Calculated properties

YPd2Zn4 (P42/mnm)
functional: r2SCAN
length of lattice vector a: 7.356 angstrom
unit cell dimension c: 4.289 angstrom

Pt3SeS5 (Cm), ultrathin sheet, number of layers: 1
functional: r2SCAN+D3(BJ)
remark: doubtful
electron affinity χ: 4.40 eV

Ru3Zr2Hf (P-3m1), (10-10) face, 11.8 Å thick film
functional: r2SCAN+rVV10+SOC
remark: doubtful: it includes the strain energy of another functional's geometry
E_surf: 2.85 J/m2

Al6Cu6Ca (C2/m), Vac_Al[0] (site 3 of 3), cell size N_atoms = 26
functional: r2SCAN
average nearest-neighbor outward relaxation at the defect site: -0.029 angstrom
maximum host-atom displacement: 0.182 angstrom

Sc5CSe4 (I4/m), Sc_i[0], 30-atom supercell, referenced to the pure elements
functional: r2SCAN+rVV10
formation energy E_f: 3.80 eV

AlTlI4 (P21/c), He_i[0], 24-atom supercell, referenced to the pure elements
functional: HSE06
formation energy E_f: 0.07 eV

HfSnO4 (Pmmm), Cl substituting for O (next to 1 Hf and 2 Sn), 3.12% Cl
functional: HSE06
calculated width of the largest electronic gap close to EF: 3.308 eV
calculated energy gap between occupied and unoccupied states: 0.000 eV

Ga4CuRh3 (C2/m), Ir_Rh (12-fold site), substituted fraction x = 1/12
functional: r2SCAN+rVV10
remark: doubtful: it includes the strain energy of another functional's geometry
substitution energy: 0.49 eV